Calculated properties

Q: What does G0W0@ωB97X-D3(BJ)//ωB97X-D3(BJ) give for gaseous EtCOOH (name: propionic acid) (remark: not checked against measurements)?
A: The binding energy of occupied level 11 (counted from the highest, with levels of like energy grouped) is 22.4 eV, the binding energy of occupied level 12 (counted from the highest, with levels of like energy grouped) is 25.4 eV, the binding energy of occupied level 13 (counted from the highest, with levels of like energy grouped) is 31.7 eV and the binding energy of occupied level 14 (counted from the highest, with levels of like energy grouped) is 34.3 eV.